crystal & space group & case & functional & remark & result \\
\hline
cubic yttria & - & N on the O site (N_O), charge +4, C1 symmetry, local vibrational mode: the 2nd highest of 3, an asymmetric O-N-O stretch & DFT-r2SCAN & its lab check passed, but had no case like this & change in harmonic vibrational frequency on ¹⁵N labelling of the ¹⁴N atom of the defect -18.8 cm-1 \\
o-hafnia & Pca21, No. 29 & C–Si complex (C_O–Si_Hf), charge +2, at a 4-fold site of O, C1 symmetry, local vibrational mode: the 3rd highest of 3, shared by the defect's C and Si & DFT-r2SCAN & its lab check passed, but had no case like this; the structure may be metastable in r2SCAN & harmonic isotope shift ν(¹³C) − ν(¹²C) for substitution of the defect C atom -11.3 cm-1; change in harmonic wavenumber when the defect's silicon-28 atom is replaced by silicon-30 -3.5 cm-1; ¹⁶O → ¹⁸O isotope shift of the harmonic frequency for an O atom 1.46 Å from the defect C atom -10.6 cm-1 \\
wurtzite GaN & P63mc & As on N's site next to B on Ga's site, charge +1, Cs symmetry, local vibrational mode: the 6th highest of 7, in a phonon gap & DFT-r2SCAN & its lab check passed, but had no case like this & harmonic vibrational frequency shift on substituting ¹⁰B for the defect's ¹¹B 4.1 cm-1 \\